Simulation summary

When the band of the bend of OH bonded to Si (mixed with the Si-O stretch of OH bonded to Si; motion of the slab's own bonds; the lower in wavenumber of 2 such; 2 modes per cell) at the reacting site after the step O-SiMe3* + AlCl3 → O-AlCl2* + SiMe3Cl (earlier: SiMe3(NMe2) binds at O-H and loses NMe2 as HNMe2) on low-cristobalite SiO<sub>2</sub>(101) (single-silanol coverage: 4.9 nm⁻²) (slab model with a cell area of 1.6 nm²) is calculated with r2SCAN+rVV10 (remark: such values missed their lab check in r2SCAN+rVV10; the product may have lower forms), the lowest harmonic frequency in the band is 874 cm^-1 and the highest harmonic frequency in the band is 881 cm^-1.
When a bilayer of H-MoSTe (Te-Mo-S from the bottom) on H-MoSTe (S-Mo-Te from the bottom) in AbA BaB stacking (atomic planes listed from the bottom, A/B/C for anions and a/b/c for cations) is calculated with r2SCAN+rVV10 (remark: not checked against measurements), the valence band maximum at the Γ point with respect to the top-surface vacuum level is -6.059 eV, the share of the VBM partial charge density in layer 1 from the bottom is 50 %, the share of the VBM partial charge density in layer 2 from the bottom is 50 %, the CBM energy at 0.59 of the distance from Γ to K, referenced to the top-surface vacuum level is -5.066 eV, the wavefunction weight on layer 1 from the bottom at the conduction band edge E<sub>c</sub> is 50 % and the wavefunction weight on layer 2 from the bottom at the conduction band edge E<sub>c</sub> is 50 %.
We ran r2SCAN+rVV10 on the reaction Si-O + CH3OH → Si-OCH3 + H-O of one molecule with one Si-O bond in HfSiO<sub>4</sub> in the amorphous state (one representative 1.63 Å Si–O bond in a 137° Si–O–Hf linkage, with 4 O ligands on the attacked Si and 1 Si and 1 Hf on the leaving O) (remark: barely checked against measurements; a learned potential made the glass; other bonds change too; probably about 0.2 eV too low, to judge by coupled cluster on molecules; the search is unsure in glasses with a metal; the highest of 2 saddles; the attacked bond doesn't fully break; a higher saddle may lie on the way) and found that its ΔE‡ (relative to the separated gas molecule and glass) is 1.98 eV.
We ran r2SCAN+rVV10 on the reaction HCl(g) → HCl(surface, split or whole) on β-Si<sub>3</sub>N<sub>4</sub>(10-10) with 4.5 NH<sub>2</sub> and 4.5 NH per nm², after adsorbing 4.5 HCl per nm² (in-plane supercell area: 1.32 nm2) (remark: not checked against measurements) and found that its integral reaction energy at this coverage, averaged from zero coverage is -1.23 eV and its mean reaction energy between 3.0 nm⁻² and this coverage is -1.08 eV.
When the reaction Sc(N(CH3)2)3* → Sc(N(CH3)2)2* + N(CH3)2* on Al/Sc-terminated Al3Sc(111) precovered with 15.3 Al per nm² (periodic surface cell of 2.03 square nanometres) is calculated with harmonic transition-state theory on RPBE//rev-vdW-DF2 (remark: the surface itself rearranges; an adsorbed state may be short-lived; only an estimate, as no saddle converged; may be too fast, as any rise to the separated fragments isn't counted), the base-10 logarithm of the forward reaction rate constant in s⁻¹ at 200 °C is 2.7, the base-10 logarithm of the forward reaction rate constant in s⁻¹ at 300 °C is 4.5 and the base-10 logarithm of the forward reaction rate constant in s⁻¹ at 400 °C is 5.7.
When ZnSe (F-43m) with Na on 6.25% of the Zn sites (1.4×10²¹ cm⁻³) (periodic array of neutral dopants, at the undoped r2SCAN lattice, no spin-orbit coupling) is calculated with HSE06 on r2SCAN geometries (remark: not checked against measurements), the energy shift of the top of the valence band on doping, with the cores of the host atoms lined up is 0.120 eV, the retained spectral weight at the valence band maximum (VBM) is 93 %, the projection of the VBM state onto Na is 0.2 %, the CBM shift upon doping, with host-core alignment is 0.205 eV, the CBM spectral weight is 94 % and the atom-projected weight of Na at the conduction band edge E<sub>C</sub> is 0.5 %.
When the aqueous cleavage of the Si-O bond of Si(OSiH3)(CH3)2-OSiH3 (a cluster model of a low-k organosilicate) by F⁻ with NH4⁺ (3 further explicit waters, etchant at 1 mol/L, its parts already together, associative path) is calculated with ωB97M-V/SMD//B3LYP-D4 (remark: this method missed its lab check), the Gibbs free energy of the reactant complex relative to the separated reactants at 25 °C is 36.2 kJ/mol, the activation free energy from the separated reactants to the first transition state (Si–F bond formation) at 25 °C is 63.7 kJ/mol, the ΔG<sub>IM</sub> relative to the sum of the isolated reactants (adduct intermediate, T = 25 °C) is 59.7 kJ/mol, the Gibbs free energy of TS2 (Si–O bond cleavage) relative to the separated reactants at 25 °C is 78.0 kJ/mol and the relative Gibbs energy of the post-reaction complex (25 °C, separated reactants as zero) is 54.4 kJ/mol.
We ran DD-PBE0 on HSE06 geometries on Mn on Ga's site in InGaZnO4 in P2/m (Ga and Zn ordered in rows, charge -1, spin 5/2, about Cs symmetry, nucleus: Zn with 4 O at 1.93 to 2.01 Å, 3.33 Å from the atom with the most spin, mean of 2 alike) and found that its atomic spin population (Voronoi partitioning) is 0.004 electrons.
When O elimination from adsorbed MoO<sub>2</sub> to adsorbed MoO on Si-terminated Mo<sub>3</sub>Si(110) already carrying 11.8 O/nm² (periodic surface cell of 1.35 square nanometres) is calculated with optB88-vdW//rev-vdW-DF2 (remark: the same calculation in rev-vdW-DF2 missed its lab check on clean surfaces' barriers; the layer has a lower arrangement that the search missed; the surface itself rearranges; the layer rearranges into a higher form than its reference, and a lower one may exist), the coverage-induced shift of the transition-state energy from its clean-surface value, both relative to the gas phase is 0.62 eV.
When the recoil ejection of H from the surface of p(2×2)-reconstructed Si(100) slab (initially adsorbate-free, tilted dimers) with HBr added at an areal density of 5.1 nm⁻² (outward normal impulse on the hydrogen atom, bound to 1 surface silicon atom and recessed 1.07 Å from the highest atom, recoil energy 3.932 eV, one trajectory in a 1.18 nm² cell at 0 K) is calculated with r2SCAN molecular dynamics, the instantaneous E<sub>k</sub> of H in the surface-normal direction at 2.04 fs is 3.05 eV, the instantaneous E<sub>k</sub> of H in the surface-normal direction at 4.53 fs is 1.58 eV, the instantaneous E<sub>k</sub> of H in the surface-normal direction at 8.01 fs is 0.59 eV, the instantaneous E<sub>k</sub> of H in the surface-normal direction at 14.46 fs is 0.15 eV, the instantaneous E<sub>k</sub> of H in the surface-normal direction at 54.9 fs is 0.01 eV and the instantaneous E<sub>k</sub> of H in the surface-normal direction at 72.96 fs is 0.08 eV.
We ran RPBE on r2SCAN geometries on Ir<sub>Nb</sub> in niobium diboride in No. 191 (remark: not checked against measurements) and found that its heat of solution of iridium (references: bulk Ir and bulk Nb) is 3.36 eV.
When the reaction H2O2* → 2 OH* on Rh(111) precovered with 3.0 PF3 per nm² (1.01 nm² cell) is calculated with optB88-vdW//rev-vdW-DF2 (remark: the same calculation in rev-vdW-DF2 missed its lab check on clean surfaces' barriers; any barrier to entering the layer is left out), the E<sub>TS</sub> relative to the gas-phase reactant is -0.63 eV.
We ran ωB97M-V/SMD//B3LYP-D4 on the cleavage by HF<sub>2</sub>⁻ with NH<sub>4</sub>⁺ of the Si–O bond of Si(NH<sub>2</sub>)<sub>3</sub>–OSiH<sub>3</sub>, a silicon oxynitride cluster, in aqueous medium (microsolvated by 3 additional H2O, c(preassociated etchant) = 1 mol/L, associative path) (remark: this method missed its lab check) and found that its ΔE<sub>el</sub>(separated reactants → reactant complex) is -52.7 kJ/mol, its electronic energy ΔE of the first TS (formation of the silicon-fluorine bond) with the isolated reactants as zero is -46.1 kJ/mol, its ΔE<sub>el</sub> (separated reactants → INT1 adduct) is -107.1 kJ/mol, its ΔE(TS2, H transfer) relative to separated reactants is -83.8 kJ/mol, its electronic energy of the adduct intermediate IM2 with respect to the separated reactants is -102.8 kJ/mol and its ΔE(TS3) from separated reactants, Si–O formation with H transfer is -71.8 kJ/mol.
We ran HSE06 on interstitial hydrogen near the interface between amorphous La<sub>2</sub>O<sub>3</sub> and the underlying amorphous SiO<sub>2</sub> (layer: amorphous La<sub>2</sub>O<sub>3</sub>, distance from interface 2: 1.6 Å, bonded atoms: 1 La + 1 O (charge +1), 3 La (charge -1)) (remark: one site in one model; a metastable level; the H stays a proton, with its electrons on the stack's own atoms; this method missed its lab check) and found that its unrelaxed trap level (0 → +1, initial-state geometry) above the valence band top of amorphous La<sub>2</sub>O<sub>3</sub> is 3.11 eV, its Franck-Condon relaxation energy in charge state +1 after the vertical transition from 0 is 1.06 eV and its 1D configuration coordinate offset ΔQ, charge states +1/0 is 5.5 amu^½ Å.
We ran DD-PBE0 on HSE06 geometries on Rh<sub>Ga</sub> in wurtzite gallium(III) nitride in No. 186 (charge -1, spin 3/2, about C3v symmetry, nucleus: Rh with 4 N at 2.13 Å, part of the defect and with the most spin) (remark: transition-metal guests' couplings missed their lab check; the orbital term is left out, and may be large) and found that its ¹⁰³Rh isotropic hyperfine coupling constant A<sub>iso</sub> is 41.5 MHz and its anisotropic ¹⁰³Rh hyperfine constant b (A∥ = a + 2b) is 0.10 MHz.
When one F atom captured by the N monovacancy in vanadium mononitride in No. 187 (fluorine with 6 V and 8 N in its coordination shell) is calculated with r2SCAN, the net Bader charge of fluorine is -0.80 e and the QTAIM atomic basin volume of F is 7.9 Å³.
We ran r2SCAN+rVV10 with HSE06 band edges on Pd<sub>i</sub> in stibnite antimony sulfide (remark: a lower state may be missing) and found that its ZPL (h⁺ capture at q = -2) is 0.98 eV, its E<sub>rel</sub> (h⁺ capture at q = -2) is 0.28 eV, its average phonon energy for hole capture in charge state -2 is 19 meV, its lower-bound Huang-Rhys factor for capture of a hole by the defect with charge -2 is 15.0, its classical barrier for nonradiative hole capture in charge state -2 is 0.44 eV and its luminescence band width at 300 K for capture of a hole by the defect with charge -2 is 0.29 eV.
We ran PBEsol on the band of the C-C stretch of CH3 bonded to C (mixed with the N-C stretch of CH3 bonded to N; N-C stretch of CH2 bonded to C and N; the 2nd highest in wavenumber of 3 such; one mode per cell) at the reacting site after the step O-H* + Hf(NEtMe)4 → O-Hf(NEtMe)3* + HNEtMe on Ge(100)-(2×1) surface made up of H–Ge–Ge–OH dimers with all OH groups on one side of the row (slab model with a cell area of 1.3 nm²) (remark: not checked against measurements; the product may have lower forms; rough, from few k-points) and found that its I<sub>IR</sub> per cell (in-plane, x + y) is 120 km/mol.
When near-interfacial V_O defect with one F atom added, a-Hf<sub>0.5</sub>Zr<sub>0.5</sub>O<sub>2</sub> on a-SiO<sub>2</sub> (within non-crystalline Hf<sub>0.5</sub>Zr<sub>0.5</sub>O<sub>2</sub>, 0.3 Å from interface no. 1) is calculated with r2SCAN (remark: one site in one model; includes a wider rearrangement of the stack; its depth differs with its charge; not checked against measurements), the detachment energy of fluorine as a free atom when the Fermi level lies at the conduction band edge of amorphous Hf<sub>0.5</sub>Zr<sub>0.5</sub>O<sub>2</sub> is 6.67 eV.
When a single Co adatom at a B step (with a triangular microfacet) of Zn(0001) is calculated with transition-state theory on RPBE (remark: the same calculation in r2SCAN+rVV10 missed its lab check on barriers; the adatom is metastable, as it's lower once it enters or rearranges the surface; the prefactor is assumed, and may be tenfold off; only a scale, as the barrier is under 3 kT), the per-path rate constant for hopping along the foot of the step at 25 °C is 5.5e+12 s⁻¹, the per-path rate constant for hopping along the foot of the step at 100 °C is 7.1e+12 s⁻¹, the per-path rate constant for hopping along the foot of the step at 250 °C is 1e+13 s⁻¹ and the per-path rate constant for hopping along the foot of the step at 400 °C is 1.3e+13 s⁻¹.
When gaseous ZrOBr2 (name: dibromooxozirconium) is calculated with binary-encounter-Bethe (BEB) theory on G0W0 levels//ωB97X-D3(BJ) (remark: not checked against measurements), the peak value of the total electron ionisation cross-section Q<sub>ion</sub> is 14.2 Å² and the electron energy at the ionization cross section maximum is 68 eV.
When the aqueous oxidation of the Si-H bond of Si-H on the dimer of a nine-atom cage cut from Si(100) and capped with H (a cluster model of silicon) by H2O2 with F⁻ (stepwise oxidation mechanism, with 3 additional explicit waters, etchant as a preformed complex at 1 M) is calculated with LC-ωPBE-D3(BJ)/SMD//B3LYP-D4 (remark: this method missed its lab check), the free energy of activation ΔG<sub>act</sub> (25 °C, max. rise from reactants or any prior minimum) is 154.8 kJ/mol and the common logarithm of the transition-state theory (TST) rate per bond per second with 1 molar pre-associated etchant at 25 °C is -14.3.
We ran r2SCAN on interstitial chlorine (Cl<sub>i</sub>) diffusion in sphalerite (zinc sulphide) (path: the lowest for long-range travel, charge +1) (remark: a rival form or path lies close; not checked against measurements) and found that its lowest principal value of the elastic dipole difference, saddle point minus orientation-averaged ground state (positive = expansive) is -2.2 eV, its intermediate principal component of the activation elastic dipole, saddle point minus orientation-averaged ground state (positive if it expands the crystal) is -1.6 eV and its ΔP<sub>max</sub>, largest principal elastic dipole of the transition state after subtracting the orientation-averaged ground-state dipole (positive for dilatation of the crystal) is 2.3 eV.
When W on Ga's site near the interface of amorphous Al2O3 on amorphous InGaZnO4 (0.6 Å into the amorphous InGaZnO4 from interface 2, at a site bonded to 5 O) is calculated with TASK (remark: one site in one model; one charge is only metastable; the glass itself may hold the carrier; not converged with the cell's size; an unsure charge correction), the trap energy E<sub>T</sub> − E<sub>V</sub> for the +2/0 transition, with respect to the a-InGaZnO<sub>4</sub> valence band is 2.69 eV.
We ran LAK on r2SCAN geometries on a Zn atom (bonded to 4 O; 3.81 Å from the defect) at an O vacancy holding one H (charge +1; as H on metal; the missing O was bonded to 1 In and 3 Zn; nearest metals In at 1.8 Å, Zn at 2.1 Å, Zn at 2.3 Å, Zn at 3.1 Å and Zn at 3.3 Å) in non-crystalline In-Zn oxide of metal composition In:Zn = 1:1 (remark: such values missed their lab check; a learned potential made the glass; includes a lasting rearrangement of the glass) and found that its ⁶⁷Zn NQCC (C_Q) is -13.7 MHz.
When a surface Si atom (bonded to 3 Co and Si, and to I and Ti of the adsorbate; level with the adsorbate-free surface's top heavy atom) beside intact adsorbed TiI4 on clean Si-Co-Si trilayer-terminated CoSi<sub>2</sub>(111) (θ = 0.91 nm⁻²) is calculated with PBEsol ΔSCF on r2SCAN+rVV10 geometries (remark: its lab check passed, but had no case like this; partly dissociated, with a bond stretched by over 18%; at best metastable, as a reacted form is lower), the Si 2p3/2 core-level binding energy relative to E<sub>F</sub> (calibrated against one experimental peak) is 99.41 eV and the Si 2p3/2 chemical shift referenced to the substrate's own Si 2p3/2 line is -0.17 eV.
We ran B3LYP-D4/C-PCM with 12 explicit outer waters on aqueous [TaO(C7H4O3)(OH)2(H2O)]⁻ (octahedral, singlet, ligand bound by 1 carboxyl O and 1 phenolic O; ligand, in any protonation state: salicylate) and found that its d<sub>mean</sub>(Ta–O_phenolic) is 2.016 Å, its ⟨r(Ta–O_carboxyl)⟩ is 2.093 Å, its average Ta=O bond length is 1.792 Å, its average tantalum–hydroxide bond distance is 1.980 Å, its mean tantalum–oxygen distance for inner-sphere water ligands is 2.364 Å and its number of H-bonds donated by the solute to the outer waters is 4.
We ran r2SCAN+rVV10 on layered hexagonal (held flat) AlN with Ca on 16.7% of the cation sites and Ti on 16.7% of the cation sites (clamped to the wurtzite phase's (0001) plane at +2% biaxial strain, one quasi-random Al32Ca8Ti8N48 cell) and found that its V/N<sub>cation</sub> is 21.19 Å³, its c/a axial ratio is 1.343 and its σ<sub>∥</sub> (mean in-plane stress, tensile positive) is -14.7 GPa.
We ran PBEsol on atomic chlorine adsorbed on the (111) surface of cobalt in No. 225 (unreconstructed vicinal (332) surface, close-packed B-type steps (triangular microfacet), terrace width 11.3 Å, one Cl atom per 7.3 Å of step length) (remark: the same calculation in r2SCAN+rVV10 missed its lab check) and found that its energetic preference for the best step site over the best terrace site (positive for accumulation at steps) is 0.28 eV, its ΔE<sub>step</sub> per unit step length (Cl, terrace → step) is -38 meV/Å, its dilute-limit Boltzmann estimate of log10(best step site occupancy/best terrace site occupancy) at 25 °C is 4.7, its dilute-limit Boltzmann estimate of log10(best step site occupancy/best terrace site occupancy) at 200 °C is 2.9 and its dilute-limit Boltzmann estimate of log10(best step site occupancy/best terrace site occupancy) at 400 °C is 2.1.
When the reaction Ru(C6H6)(chd)* → Ru(C6H6)* + chd* on Ru(10-15) (chd: 1,3-cyclohexadiene) is calculated with harmonic transition-state theory on r2SCAN+rVV10//rev-vdW-DF2 (remark: the same calculation in rev-vdW-DF2 missed its lab check on barriers; an adsorbate's ring lies on the surface, and has nearly left its metal; the barrier may be too low, as DFT didn't follow the whole path; DFT didn't follow the whole path), the base-10 logarithm of the forward reaction rate constant in s⁻¹ at 200 °C is 9.0, the base-10 logarithm of the forward reaction rate constant in s⁻¹ at 300 °C is 9.7 and the base-10 logarithm of the forward reaction rate constant in s⁻¹ at 400 °C is 10.2.
When the gas-phase dissociative ionization e⁻ + MoF<sub>5</sub>(hmds) → MoF<sub>5</sub>⁺ + hmds + 2 e⁻ (hmds: bis(trimethylsilyl)amido) is calculated with B2GP-PLYP-D3(BJ)//ωB97X-D3(BJ) (remark: not checked against measurements), the thermodynamic threshold energy at 0 K is 12.86 eV.
When a C dangling bond (backed by three Si) near the interface of SiO2 on the polar faces of 4H-SiC (0.8 Å into the 4H-SiC from interface 2, the C face, (000-1), of 4H-SiC against SiO2, total charge 0, reaction: C-H + H2O → C-OH + H2) is calculated with r2SCAN (remark: one path at one site in one model; not checked against measurements), the ΔE<sub>IS</sub> relative to a lone neutral passivated DB and H<sub>2</sub>O gas is -0.27 eV and the E<sub>FS</sub> relative to isolated neutral passivated site + H<sub>2</sub>O(g) is 2.06 eV.